Simulation summary

DFT (PBEsol) run on Lu₄YLa₃O₁₂ (Pm) finished: mixing energy relative to LaLuO₃ and YLuO₃ in the Pnma structure = 5.243 meV per atom